Simulation summary

gas-phase dissociative electron attachment e⁻ + NMe2Pr → CH2NMe2 + C2H5⁻, parent molecule: N,N-dimethylpropylamine
functional: B2GP-PLYP-D3(BJ)//ωB97X-D3(BJ)
remark: not checked against measurements
thermochemical threshold E_th(0 K): 3.58 eV

gas-phase dissociative ionization e⁻ + MoCp(CO)(NO) → MoCp(NO) + CO⁺ + 2 e⁻
functional: r2SCAN-D4//ωB97X-D3(BJ)
remark: not checked against measurements; the double hybrid and the other functionals disagree; a ground state's spin is unsure
thermochemical threshold E_th(0 K): 16.18 eV

reaction ZrHF(g) + e⁻ → ZrH⁺(g) + F⁻(g) + e⁻
functional: CCSD(T)//ωB97X-D3(BJ)
remark: not checked against measurements
thermochemical threshold E_th(0 K): 10.09 eV

the gas-phase dissociative ionization e⁻ + TaHCl4 → TaHCl3 + Cl⁺ + 2 e⁻
functional: r2SCAN-D4//ωB97X-D3(BJ)
remark: not checked against measurements
thermochemical threshold E_th(0 K): 17.15 eV

reaction MoF2Cl2(g) + e⁻ → MoF2Cl⁺(g) + Cl⁻(g) + e⁻
functional: CCSD(T)//ωB97X-D3(BJ)
remark: not checked against measurements
thermochemical threshold E_th(0 K): 8.98 eV

dissociative ionization of gaseous MoO2H2 by electron impact to give rearranged MoO2H⁺, neutral H and 2 outgoing electrons
functional: r2SCAN-D4//ωB97X-D3(BJ)
remark: not checked against measurements
thermochemical threshold E_th(0 K): 11.30 eV

the gas-phase dissociative ionization e⁻ + Mo(CF3)F5 → MoF5 + CF3⁺ + 2 e⁻
functional: r2SCAN-D4//ωB97X-D3(BJ)
remark: not checked against measurements
thermochemical threshold E_th(0 K): 10.29 eV

gas-phase ion-pair formation e⁻ + ZnCl(hfac) → ZnCl⁺ + hfac⁻ + e⁻, hfac: hexafluoroacetylacetonato
functional: PBE0-D3(BJ)//ωB97X-D3(BJ)
remark: not checked against measurements
thermochemical threshold E_th(0 K): 9.15 eV